{"compound": "γ′-AlNi3", "space_group": "No. 221", "system": "uniaxially strained by +1.6% along [111]", "method": "PBEsol", "total magnetic moment per atom [μ_B/atom]": 0.17, "experiment": "unstrained AlNi3 (Pm-3m): saturation moment per atom = 0.0563 μB (magnetization measurement)"}